Computed values

At the r2SCAN-L level, a neutral scandium-site vacancy (site 2 of 3) in Sc₅AuAl₄ [P4/mmm, #123] (40-atom cell, from the pure elements) (remark: doubtful: it includes the strain energy of another functional's geometry) shows a defect formation energy of 1.2 eV.